Computed values

vdW-DF-cx gives a (100)-oriented surface of ZrNiGe2 (space group Pmn2_1) (7.8 Å thick film) a density of electronic states g(E) within roughly 0.2 eV on either side of the Fermi level of 0.463 states/eV per atom.
LDA predicts that MgCdSn2O6 (space group Cm) has an electron band mass of 0.22 m_e.
LDA+U gives ordered Hf0.5Ti0.5O2 (space group P2_1/m) a theoretical band gap of 3.53 eV. Measurements on Hf0.5Ti0.5O2 (orthorhombic, Pbcn) find an optical gap of 3.42 eV (film, annealed, indirect allowed transition, XPS Hf:Ti 0.38:0.62, optical absorption).
PBE gives a neutral V_{O} center in GeSiN2O (space group Cm) ((001) biaxial strain ε = -1.5% (indexed on the ordered crystal's axes), 35 atoms per cell, elemental reference states) an energy of formation of 3.87 eV.